Simulation summary

1. CH₂CCHNCH₂* dissociating to CH₂CCHNCH* + H* on Al/Cu-terminated θ-CuAl₂(101): harmonic transition-state theory on rev-vdW-DF2 (remark: this method missed its lab check on barriers) decadic logarithm of the forward rate coefficient in s⁻¹ at 200 °C 3.4, decadic logarithm of the forward rate coefficient in s⁻¹ at 300 °C 5.1, decadic logarithm of the forward rate coefficient in s⁻¹ at 400 °C 6.3, 300 °C reverse rate constant per site at unit coverages, log10(k/s⁻¹) 8.4, log10 of the fraction of gas-phase collisions with the surface that lead to reaction at 300 °C 0.0